DFT results

Q: What does BEEF-vdW + harmonic transition-state theory on rescaled rev-vdW-DF2 geometries and vibrations give for N ingress at the Si-terminated (112) face of WSi2 (tetragonal) (the most weakly bound atom of an adsorbed layer of 9.7 N atoms/nm² (8 per cell), with the others left on the surface, from its most stable site up to 2.15 Å deep to that 2.15 to 4.3 Å deep) (remark: not checked against measurements; the layer reconstructs the surface, and other reconstructions may be lower)?
A: The lg(k/s⁻¹) at 200 °C is -20.3, the lg(k/s⁻¹) at 300 °C is -14.5 and the lg(k/s⁻¹) at 400 °C is -10.4.

Q: What does rev-vdW-DF2 give for CHC adsorbed on Rh(211) already carrying 19.7 O adatoms per square nanometre (1.07 nm² cell) (remark: this method missed its lab check on clean surfaces; the surface itself rearranges; the layer rearranges into a higher form than its reference, and a lower one may exist; an adsorbed state may be short-lived; may include a further rebuilding of the surface)?
A: The ΔE_form (ref. CH4(g) and H2(g)) is 3.54 eV and the ΔE_ads relative to the clean surface (positive = weaker adsorption) is 2.05 eV.

Q: What does r²SCAN+rVV10 give for NH2 adsorbed on α-cristobalite SiO2(101) with 4.9 NH2 per nm² (coverage 0.61 per nm², intact) (remark: the surface is metastable, as it has a lower form)?
A: The shortest N-H···N hydrogen bond length, from surface H to acceptor N is 2.33 Å and the maximum adsorption-induced N–H bond length change is 0.002 Å.

Task: estimate the r²SCAN+rVV10//rev-vdW-DF2 result for the reaction Zr(CH3CH(CH2)CH3)I3* → ZrI3* + CH3CH(CH2)CH3* on Al-terminated D023-ZrAl3(110) (remark: the same calculation in rev-vdW-DF2 missed its lab check; close to its periodic image, so may depend on the cell's size).
Answer: forward activation barrier from the adsorbed reactant 0.71 eV